Calculated properties

When water-induced Si–O bond scission in aqueous Si(OSiH3)F2-OSiH3 (a molecular model of SiO2) (2 additional explicit water molecules, pure water, associative mechanism) is calculated with ωB97M-V/SMD//B3LYP-D4 (remark: this method missed its lab check; in ωB97M-V/SMD it lies below a neighboring minimum, so is no barrier from that side), the Gibbs energy of the third transition state relative to the separated reactants (H transfer, 25 °C) is 45.7 kJ/mol and the Gibbs energy of the fourth transition state relative to the separated reactants (Si-O breaks, 25 °C) is 44.8 kJ/mol.
When Si–O bond cleavage in Si(OSiH3)F2-OSiH3 (a cluster model of SiO2) by HF in aqueous solution (associative attack at 1 molar etchant, with 2 more water molecules included explicitly) is calculated with ωB97M-V/SMD//B3LYP-D4 (remark: this method missed its lab check), the Gibbs energy of the third transition state relative to the separated reactants (Si-O breaks, 25 °C) is 38.7 kJ/mol and the Gibbs energy of the product complex relative to the separated reactants (25 °C) is 28.4 kJ/mol.
We ran ωB97M-V/C-PCM//B3LYP-D4 on the aqueous cleavage of the Si-N bond of Si(OH)3-NHSiH3 (a cluster model of silicon nitride) by OH⁻ (2 further explicit waters, etchant at 1 mol/L, associative path) (remark: this method missed its lab check; in ωB97M-V/SMD it lies below a neighboring minimum, so is no barrier from that side) and found that its Gibbs energy of the third transition state relative to the separated reactants (Si-N breaks and H transfer, 25 °C) is 21.7 kJ/mol.
When aqueous F⁻-induced Si–Si bond cleavage in Si(OH)3–Si(OH)3, a cluster model for silicon (associative attack at 1 molar etchant, with 3 more water molecules included explicitly) is calculated with ωB97M-V/SMD//B3LYP-D4 (remark: this method missed its lab check; in ωB97M-V/SMD it lies below a neighboring minimum, so is no barrier from that side), the Gibbs energy of the third transition state relative to the separated reactants (H transfer, 25 °C) is 31.8 kJ/mol.